Calculations on SrZn₂Bi₂ (space group C2/m) with HSE06 yield a N(E) within ~0.4 eV of E_F of 0.055 states/eV per atom.
Calculations on In₄SSe (space group C2/m) (-1% equibiaxial strain in (001)) with PET-OMAD-S (machine-learned potential) yield a cell volume per atom of 25.4 Å^3/atom.
Calculations on spinel cadmium indate (+2.4% equibiaxial strain in (111)) with r²SCAN+rVV10 yield a strain energy per atom of 11.69 meV atom⁻¹ and a mean biaxial stress (tension positive) of 5.554 GPa.
Calculations on CsKLiBi (space group R3m) with r²SCAN+rVV10 (remark: doubtful) yield a hole effective mass m_h* harmonically averaged over directions of 0.672 m0.
With rVV10, we obtain for sulfur trioxide (SO₃) (space group P2₁/c) (sheared by +3% between the [001] and [010] axes) a lowest ω_opt(Γ) (< 0 if imaginary) of 46.06 cm-1.
Calculations on LaYAl₂ (space group P4/mmm) with WC (remark: doubtful) yield an average electron speed at the Fermi level of 4.402 10⁵ m/s.
Calculations on LaZnAuAg (space group R3m) with LDA yield an enthalpy of formation of -0.41 eV atom⁻¹.
Calculations on boron monoselenide (BSe) (space group R3̄m) with HSE06+D3(BJ) yield a theoretical min. direct gap of 3.921 eV.